DFT results

r2SCAN+rVV10 gives orthorhombic trithallium lead pentabromide a calculated minimum direct band gap with spin-orbit coupling of 2.71 eV.

r2SCAN+rVV10 predicts that BaBiBr6Rb (space group P-31c, No. 163) has a calculated minimum direct band gap with spin-orbit coupling of 3.04 eV.

r2SCAN predicts that LiAgHfCl6 (space group P-31c) has a calculated minimum direct band gap with spin-orbit coupling of 3.20 eV.

r2SCAN gives S5Sr2TeZn (space group Cmc21, No. 36) a calculated minimum direct band gap with spin-orbit coupling of 0.97 eV.

r2SCAN gives Ca3NSb (space group Pm-3m, No. 221) a calculated minimum direct band gap with spin-orbit coupling of 0.64 eV.

r2SCAN+rVV10 predicts that GeI8In3Na3 (space group R-3m, No. 166) has a calculated minimum direct band gap with spin-orbit coupling of 2.20 eV.

r2SCAN gives F6S2SnZn3 (space group P-3m1, No. 164) a calculated minimum direct band gap with spin-orbit coupling of 3.92 eV.

r2SCAN predicts that Hg2Mo2O7 (space group P2/c, No. 13) has a calculated minimum direct band gap with spin-orbit coupling of 2.70 eV.